PBEsol + Landauer transport predicts that the Σ27 (552)[1-10] symmetric tilt grain boundary in CsCl-type RuAl (remark: the same calculation in r2SCAN missed its lab check on pure metals' clean boundaries; its magnetic state is unsure) has a specific resistance of the spin-up channel of 2.53 fΩ m² and a spin-down specific resistance of 2.52 fΩ m². r²SCAN + Landauer transport gives the (31-41) twin boundary in hcp Ti (remark: this method missed its lab check; may depend on the cell's size) a specific resistance of the spin-up channel of 6.85 fΩ m² and a spin-down specific resistance of 6.63 fΩ m². r²SCAN + Landauer transport gives Mn at the Σ5 (310)[001] symmetric tilt grain boundary in fcc Cu (substituting for Cu, 4.95 solute atoms per nm²) (remark: this method missed its lab check on pure metals' clean boundaries; the functionals differ widely on the added resistance; what a magnetic solute adds depends strongly on the functional; may not be converged) a specific resistance of the spin-up channel of 0.304 fΩ m² and a spin-down specific resistance of 0.505 fΩ m². PBEsol + Landauer transport predicts that the fcc Rh(111) / 3.6 O atoms per nm² / fcc Rh(111) junction (listed from the bottom up, close-packed rows parallel, the two leads aligned) (remark: the same calculation in r2SCAN missed its lab check on sharp joins of pure metals; an idealized interface; its magnetic state is unsure) has a specific resistance of the spin-up channel of 0.364 fΩ m² and a spin-down specific resistance of 0.364 fΩ m². PBEsol + Landauer transport gives Co at the (10-12)[1-210] symmetric tilt grain boundary in hcp Ru (substituting for Ru, 1.46 solute atoms per nm²) (remark: the same calculation in r2SCAN missed its lab check on pure metals' clean boundaries; what a magnetic solute adds depends strongly on the functional; the functionals differ on the solute's moment; may not be converged; its magnetic state is unsure) a specific resistance of the spin-up channel of 1.05 fΩ m² and a spin-down specific resistance of 1.05 fΩ m². r²SCAN + Landauer transport predicts that the hcp Ru(0001) / 7.2 F atoms per nm² / CsCl-type RuAl(110) junction (lowest layer listed first, 15 and 8 surface cells matched, strain within 2%, close-packed rows parallel) (remark: this method missed its lab check on sharp joins of pure metals; an idealized interface; a lower structure may exist) has a specific resistance of the spin-up channel of 3.93 fΩ m² and a spin-down specific resistance of 3.86 fΩ m². r²SCAN + Landauer transport predicts that the Mo/Mo₂O₅/Mo via interface, bcc (110) on both sides, with ≈7 Å of melt-quenched Mo₂O₅ (lowest total energy among 3 small samples, stack order bottom → top, close-packed rows aligned parallel) (remark: this method missed its lab check on sharp joins of pure metals; a learned potential made the glass; the film has reacted with the leads) has a specific resistance of the spin-up channel of 15.2 fΩ m² and a spin-down specific resistance of 17.0 fΩ m². PBEsol + Landauer transport gives the (314̄1) twin interface in AlB₂-type TiB₂ (remark: the same calculation in r2SCAN missed its lab check on pure metals' clean boundaries; its magnetic state is unsure) a specific resistance of the spin-up channel of 7.50 fΩ m² and a spin-down specific resistance of 7.50 fΩ m².